First-principles data

GAM predicts that the point defect P_{O} in tetragonal ScOF (scandium oxide fluoride) [No. 92] (1 in 16) (remark: doubtful: it includes the strain energy of another functional's geometry) has a substitutional energy of 7.11 eV.
r2SCAN+rVV10 predicts that the point defect Ag_{Ni} in L10 NiPt [No. 123] (1 in 16) (remark: doubtful: it includes the strain energy of another functional's geometry) has a substitutional energy of 0.87 eV.
HSE gives Cd substituting for Bi in Zr6PdBi2 [P31m] (1 in 6) (remark: doubtful: it includes the strain energy of another functional's geometry) a substitutional energy of 1.59 eV.
r2SCAN+rVV10 gives the point defect Se_{Al} in 2H-silver aluminium oxide (1 in 8) a substitutional energy of 10.18 eV.